DFT results

According to DFT (r2SCAN), BeAl2SiO6 in P42/nmc has a bulk modulus B of 220 GPa.
At the DFT (PBEsol) level, Ti<sub>3</sub>VAl<sub>2</sub>N<sub>2</sub> in P3m1 shows a bulk modulus B of 171 GPa.
At the DFT (r2SCAN) level, Mn<sub>3</sub>NTe in Pm-3m shows a bulk modulus B of 92 GPa.
According to DFT (r2SCAN), SrSnF4 in P4/nmm has a bulk modulus B of 27 GPa.